DFT results

Formula	Symmetry	Functional	Atomic volume [Å^3/atom]
NaHg₂F₈	C2/m	r²SCAN+rVV10	14.3
Mg2CoGa3	Cmcm	r2SCAN	15.6
Cs₅Eu₂F₁₃	C2/m	r2SCAN	22.9
Fe₅Co₂	I4/mmm	r2SCAN	11.5